First-principles data

PBEsol+D3 predicts that BaSnF6 [R-3m] (+2% uniaxial strain along [11-20]) has a computed E_g of 4.54 eV.

PBEsol predicts that Ca5OSe4 [I-4m2] has a C33 of 50.03 GPa, a C44 of 3.26 GPa and a Poisson's ratio (Voigt–Reuss–Hill average) of 0.403.

PBEsol gives tetragonal Ba1 F1 P1 Sr1 [P4/nmm] a cell volume per atom of 26.7 A^3/atom.

HSE06 gives tetragonal Ir1 Pd3 Zn4 [P4/mmm] a density of states N(E) averaged over approximately E_F ± 0.2 eV of 0.202 states/eV per atom.

DD-PBE0 predicts that tetragonal Ba2 F1 In1 O3 [P4/nmm] has a computed direct gap E_g,dir of 5.418 eV.

PBEsol gives tetragonal Pd1 Ta1 [P4/nmm] (ε_[100] = -1.6%, uniaxial) (remark: without LO-TO splitting) a highest optical phonon frequency at Γ of 197 cm⁻¹.

MACE-MPA-0 (machine-learned potential) predicts that RuAl2 [I4/mmm] (-0.75% uniaxial strain along [110]) has an energy difference ΔE with respect to the unstrained lattice of 0.698 meV atom⁻¹ and a σ (uniaxial, tension positive) of -2.170 GPa.

r2SCAN gives cubic Mo3 Ru1 [Pm-3n] a density of states N(E) averaged over approximately E_F ± 0.2 eV of 1.087 states/eV per atom.

PBEsol gives monoclinic F1 In1 Mo1 O4 [C2/m] a cell volume per atom of 17.5 A^3/atom.

HSE06 predicts that monoclinic titanium dioxide [P21/c] has a density of 1.848 g/cc, an average nearest-neighbor distance ⟨d_NN⟩ of 1.799 Å, a lattice parameter along the a axis of 10.18 Å, a unit-cell parameter b of 5.877 Å, a cell parameter along the c axis of 11.75 Å and an angle between the a and c axes of the conventional cell of 125.3 deg. Experiment gives TiO2 (tetragonal) a density of 4.24 g/cm³ (X-ray).

r²SCAN+D4 predicts that rhombohedral Al1 B1 Ga4 N6 [R3] (remark: without LO-TO splitting) has a highest optical phonon frequency at Γ of 811 cm⁻¹.

PET-MAD-S 1.6+D3(BJ) (machine-learned potential) predicts that rhombohedral Al1 As2 B1 [R3m] (biaxially strained by -1% in the (0001) plane) has an isotropic average of the lattice thermal conductivity tensor at room temperature of 90.98 W/(m·K), a κ_L (⊥ c, 300 K) of 91.05 W/(m·K), a phonon thermal conductivity along the c-axis at room temperature of 90.86 W/(m·K) and an average lattice thermal conductivity of the isotopically pure crystal at room temperature of 91.89 W/(m·K).